compound  space group  system  functional  remark  result
Ag3 cluster on Co(0001)  -  lowest flat-lying form  RPBE  -  shortest intracluster Ag–Ag distance 2.92 Å; closest contact with a surface Co atom 2.63 Å; Q$_{Bader}$ of the cluster -0.08 e; m$_s$ of the cluster (Hirshfeld, net) 0.0 μ_B; adhesion energy of the cluster to the support, without cluster relaxation energy (positive = attractive) 3.92 eV
isolated neutral Fe–Ga atom pair  -  lowest electronic state found, relative to the separate atoms  scalar-relativistic r²SCAN  not checked against measurements  pair potential V(r) at r = 2 Å -1.095 eV; pair potential V(r) at r = 2.2 Å -1.795 eV
rearranged form of amorphous InGaZnO4 with OH, after replacing 6.9 OH per nm² by Br  -  removal of one surface atom as ZnBr2(g), 1.16 nm² cell  rev-vdW-DF2//r²SCAN+rVV10  not checked against measurements; a rebuilt layer, which a real surface needn't reach; an upper bound; one patch of a glass that a learned potential made  lowest-energy removal cost among the sites examined, any ligands taken off the surface 2.15 eV
S substituting for Ti at the metastable form of the coincidence interface of C54 TiSi2(001) with N-terminated wurtzite AlN(000-1)  -  one solute atom per 0.79 nm², matched at 4:9 surface cells, rotated by 0.1°, AlN strained by 2.5% and 1.9%, with a the shortest axis and c the longest  PBEsol  not checked against measurements; an idealized interface, with no sites tried inside the AlN; the clean interface may be only metastable; the solute relaxes over 1 Å off that site  impurity segregation energy at the most favourable site with respect to a substitutional lattice site in bulk TiSi$_2$ (negative = exothermic) -3.34 eV
aqueous-phase [VO(H$_2$O)$_5$]2+  -  octahedral, doublet  ωB97M-V/SMD//B3LYP-D4 with no outer waters  -  V IAO atomic charge 1.46 e; average net charge per water ligand from IAO population analysis 0.19 e; intrinsic atomic orbital (IAO) partial charge of the oxo ligand -0.43 e; net atomic charge of the most positive H from IAO population analysis 0.454 e; V spin population 1.16
transfer of one fluorine atom from adsorbed MoNF to the Mo/N-terminated β-Mo$_2$N(001) surface to leave adsorbed MoN  -  -  optB88-vdW//rev-vdW-DF2  this method puts whole depositions too far uphill  reaction energy at infinite separation of the adsorbed species 0.69 eV
Cu in place of one Si atom 3.1 Å below the Ni-terminated δ-Ni2Si(100) surface  -  axes b < a < c  r²SCAN+rVV10 on rescaled rev-vdW-DF2 geometries  the same calculation in rev-vdW-DF2 missed its lab check on pure metals; the clean slab may be magnetic  formation energy of substitutional Cu on the Si site (referenced to the elemental solids) 2.02 eV
β-Si$_3$N$_4$  -  Sn$_{\mathrm{Si}}$ defect, net spin 0 μB at charge 0 and 1 μB at charge -1  r2SCAN  one charge is never the lowest (negative U); such energies were too low in their lab check  vertical excitation energy from the defect level to the CBM, initial charge state -1 2.24 eV; vertical transition energy for radiative hole capture, initial charge state -1 2.75 eV
gallium nitride GaN  -  Ag$_{\mathrm{i}}$ defect, net spin 1 μB at charge +2 and 0 μB at charge +1  r²SCAN + one-dimensional multiphonon theory with HSE06 coupling  one charge would lose its carrier to a band; such values missed their lab check badly, and real capture can be far faster  direct NMP hole capture cross section, 300 K, charge state +1 3.4e-21 cm²
α-Al$_2$O$_3$  #167  H$_{\mathrm{O}}$ defect, charge -1, H relaxed off the site, like an interstitial beside a vacancy  PBEsol  -  d(H–O) for the 3rd–4th closest O atoms among the neighbours of H and of its original site 2.19 Å; k$_{stretch}$(H–O) for the 3rd–4th closest O to H among those adjacent to it or to its initial site 3.4 eV/Å²; d(H–O) for the 5th closest O atom among the neighbours of H and of its initial site 2.28 Å; radial force constant for the 5th shortest H–O contact (counting O atoms neighbouring H or its unrelaxed site) 2.9 eV/Å²; distance r(H–Al) to the 3rd nearest of the Al atoms adjacent to H or to its site before relaxation 2.51 Å; H–Al bond-stretching force constant (3rd closest Al atom among the neighbours of H and of its original site) -0.1 eV/Å²
gas-phase dissociative electron attachment e⁻ + SnH3(NEt2) → SnH3 + NEt2⁻  -  -  ωB97M-V//ωB97X-D3(BJ)  not checked against measurements  thermochemical threshold E$_{th}$(0 K) 1.83 eV
Na-for-Ta substitution in amorphous Ta$_{50}$C$_{25}$N$_{25}$  -  mean over sites  r2SCAN  a learned potential made the glass  Q$_B$(Na) 0.79 e; Bader region volume of the Na atom 6.5 Å^3; local moment on the Na atom 0.0 μ_B; shortest interatomic distance from Na 2.18 Å
Ag(100) surface carrying 18.1 adsorbed chlorine atoms per nm², with no termination before adsorption  -  1.33 nm² cell  r²SCAN+rVV10  a rebuilt layer, which a real surface needn't reach; from a provisional projection  average ICOHP of the intact Ag–Ag back bonds before surface modification, for a lifted surface Ag that binds 4 added Cl -0.77 eV; ⟨ICOHP⟩ of intact backbonds to Ag after modification (lifted surface Ag bound to 4 added Cl) -0.34 eV
hydrogenated amorphous silicon carbonitride (SiCN:H) with 39% H (modelled as Si36N22C28H54)  -  reaction Si-C + HCl → Si-Cl + H-C of one molecule with one Si-C bond, at one 1.89 Å bond picked for a low transition state and for a low product, with the attacked Si bonded to 1 H, 1 N and 2 C, and the leaving C to 1 H and 3 Si at angles of 90°, 110° and 146° to the bond, at the transition state  r²SCAN+rVV10  the glass is a bond-switching model; the highest of 2 saddles  partial-Hessian imaginary frequency (remaining host atoms fixed) 24 cm⁻¹; Si–C distance (attacked atom to leaving atom) 2.80 Å; distance from the molecule-derived Cl to the attacked Si site 2.92 Å; distance d(Cl–H) between the molecule's Cl and the H being transferred 2.56 Å; separation between the departing carbon and the hydrogen being transferred 1.10 Å
surface reaction SiHCl$_2$_ads → SiCl$_2$_ads + H_ads on single-crystal W(110)  -  -  harmonic transition-state theory on optB88-vdW//rev-vdW-DF2  the same calculation in rev-vdW-DF2 missed its lab check on barriers; further bonds break past the saddle  log10(k$_f$/s⁻¹) at 200 °C 12.5; log10(k$_f$/s⁻¹) at 300 °C 12.7; log10(k$_f$/s⁻¹) at 400 °C 12.8; log10 of the reverse rate constant in s⁻¹ at 300 °C, per site at unit coverages 11.4
the reaction AlH2(CH3)* → AlH(CH3)* + H* on Al/Co-terminated CoAl(110)  -  -  rev-vdW-DF2  -  Al-H bond length in the transition state (breaking bond) 2.21 Å; ν$_{imag}$ of the transition state (magnitude, slab frozen) 289 cm⁻¹; net Bader charge on the adsorbate in the activated complex 0.46 e; ZPE correction to the forward barrier -0.03 eV
otherwise clean Si(001)-2×1  -  band of the Si-Cl stretch of Cl bonded to Si (mixed with the motion of the slab's own bonds; one mode per cell) at the reacting site before the step Cl* + H* → HCl(g) (at the two atoms of one dimer (Si-Cl and Ge-H)), 2.4 nm² cell  rev-vdW-DF2  -  harm. freq. 492 cm⁻¹
otherwise H-saturated Si(110)  -  reaction Si2H6(g) → Si2H5* + H* (dissociative adsorption; Si2H5 goes to the Ge atom and H to the Si atom) at two bonded surface atoms (bare Si and bare Ge), 1.25 nm² cell  transition-state theory on HSE06-D3(BJ)//r²SCAN+rVV10 with a CCSD(T) cluster correction  r2SCAN+rVV10 missed its lab check on barriers  log10 of the surface reaction rate constant in s⁻¹, starting from the adsorbed state, at 800 °C 10.1; log10 of the surface reaction rate constant in s⁻¹, starting from the adsorbed state, at 1000 °C 10.4
gas-phase reaction AlF3(thf) → AlF3 + THF  -  thf: tetrahydrofuran  ωB97M-V//PBE0-D3(BJ)  this method missed its lab check  BDE_298 161.2 kJ mol⁻¹; Gibbs free energy change of the reaction at 298 K and 1 bar 117 kJ mol⁻¹; Gibbs free energy change of the reaction at 500 K and 1 bar 85 kJ mol⁻¹; Gibbs free energy change of the reaction at 700 K and 1 bar 55 kJ mol⁻¹
regular Al-O bond near the interface of Al2O3 on GaN(0001)  -  1.6 Å into the amorphous Al2O3 from interface 1, the Ga face, (0001), of GaN against Al2O3, total charge 0, reaction: among the atoms of Al-O + H2, a step that breaks Ga-O, O-Al and H-H and forms Ga-H and O-H  RPBE  one path at one site in one model; not checked against measurements  ΔE$_{IS}$ vs. neutral site + H$_2$(g) 1.32 eV; formation energy of the final state from the neutral site and gas-phase H$_2$ 1.89 eV
cymene adsorbed on Ru(10-15)  -  cymene: p-cymene  optB88-vdW//rev-vdW-DF2  the same calculation in rev-vdW-DF2 missed its lab check on binding energies  harmonic free energy of adsorption at 10 Pa and 200 °C -1.29 eV; harmonic free energy of adsorption at 10 Pa and 300 °C -0.97 eV; harmonic free energy of adsorption at 10 Pa and 400 °C -0.66 eV
reaction Al(CH3CH(CH2)CH3)(CH3CH(CH3)O)* → Al(CH3CH(CH3)O)* + CH3CH(CH2)CH3* on Al-terminated γ-TiAl(110)  -  -  r²SCAN+rVV10//rev-vdW-DF2  the same calculation in rev-vdW-DF2 missed its lab check; the slab's lower magnetic state isn't used  E$_{TS}$ − E$_{IS}$, with the adsorbed reactant as initial state 1.01 eV
methylated amorphous SiO2 (a model of SiOCH), with 2.8 Si-CH3 and 1.4 OH per nm²  -  reaction OH* + BuCCH → C6H9* + H2O (BuCCH = 1-hexyne), 1.45 nm² cell, gas at 10 Pa  transition-state theory on HSE06-D3(BJ)//r²SCAN+rVV10  r2SCAN+rVV10 missed its lab check on sticking probabilities; one patch of a glass that a learned potential made; the slab may have a lower form; with estimated vibrations  common logarithm of the forward reaction rate coefficient (per second, from the adsorbed state) at 250 °C -10.6
4H-SiC  -  Cd$_{\mathrm{Si}}$ defect, on the hexagonal site of Si, net spin 1 μB at charge -1 and 0 μB at charge -2  DD-r²SCAN  such values missed their lab check  photoluminescence linewidth at 0 K for recombination of a conduction-band electron with the defect in charge state -1 0.39 eV; full width at half maximum of the emission band at 0 K for hole capture at charge -2 0.35 eV
Ge(110) surface with all other sites capped by H  -  band of the symmetric P-H stretch of PH2 bonded to Ge (one mode per cell) at the reacting site after the step PH3(g) → PH2* + H* (at two bonded surface atoms (bare Ge and bare Ge)), 1.4 nm² cell  r²SCAN+rVV10  not checked against measurements; this method's intensities are noisy on Si and Ge, and weak ones by twofold or more; the product may have lower forms  IR intensity per cell with the field normal to the surface 0.6 km/mol
gas-phase dissociation Fe(C4H6)(CO)3⁻ (rearranged) → Fe(CO)3⁻ + 1,3-C4H6  -  ligand: butadiene  ωB97M-V//ωB97X-D3(BJ)  not checked against measurements; the double hybrid and the other functionals disagree; a ground state's spin is unsure  E$_{diss}$ at 0 K 1.63 eV
lone Ag atom on free-standing graphene with a single C vacancy, strained by +4% biaxially  -  where it lands, in a periodic sheet of 71 atoms  r²SCAN+rVV10  -  Φ (atom side) 4.22 eV
isolated neutral Fe–Se atom pair  -  lowest electronic state found, the interaction energy over the bare nuclei's repulsion  scalar-relativistic r²SCAN  not checked against measurements  screening function of the repulsive pair potential at 0.6 Å 0.0373; screening function of the repulsive pair potential at 0.7 Å 0.0257; screening function of the repulsive pair potential at 0.8 Å 0.0176; screening function of the repulsive pair potential at 0.9 Å 0.0120; screening function of the repulsive pair potential at 1 Å 0.00798; screening function of the repulsive pair potential at 1.1 Å 0.00542
amorphous Ga-Zn oxide (Ga:Zn = 1:1)  -  O atom (bonded to 1 Ga and 3 Zn; 3.49 Å from the defect) at interstitial H (charge +1; as a hydroxyl; nearest metals Ga at 2.4 Å, Ga at 2.5 Å, Ga at 2.5 Å, Zn at 2.6 Å and Zn at 2.7 Å)  HSE06 on r²SCAN geometries  such values missed their lab check; a learned potential made the glass  oxygen-17 quadrupolar coupling C_Q 2.64 MHz
amorphous In-Ga-Zn oxide (In:Ga:Zn = 1:4:1)  -  O atom (bonded to 2 Ga and 2 Zn; 2.92 Å from the defect) at interstitial H (charge +1; as a hydroxyl; nearest metals Ga at 2.3 Å, Zn at 2.5 Å, Ga at 2.5 Å, Ga at 2.5 Å and Zn at 2.8 Å)  LAK on r²SCAN geometries  such values missed their lab check; a learned potential made the glass  oxygen-17 quadrupolar coupling C_Q -2.77 MHz
Al substituting for Ru at the coincidence interface of RuAl(110) with Ti-terminated TiN(111)  -  one antisite atom per 1.64 nm², matched at 13:21 surface cells, rotated by 11.3°, TiN strained by 1.7% and -1.2%  RPBE  not checked against measurements; an idealized interface, with no sites tried inside the TiN  impurity segregation energy at the most favourable site with respect to a substitutional lattice site in bulk RuAl (negative = exothermic) -0.21 eV
amorphous In-Zn mixed oxide with a molar In-to-Zn ratio of 2:1  -  In atom (with a share of the trapped electrons; neighbours O at 2.09, 2.11 and 2.18 Å; nearest metal In at 3.06 Å; 2.81 Å from the defect) at interstitial H (charge -1; as a hydroxyl; nearest metals Zn at 2.5 Å, Zn at 2.6 Å, In at 2.6 Å, In at 2.6 Å and In at 2.8 Å)  HSE06 on r²SCAN geometries  such values missed their lab check, which had only other elements; a learned potential made the glass; it may ionize in a larger cell; metals trap two of the electrons, and in HSE06 such forms are almost never as stable as charge +1; includes a lasting rearrangement of the glass  ¹¹⁵In quadrupole coupling C_Q (eQV_zz/h) 176 MHz; EFG asymmetry parameter η 0.62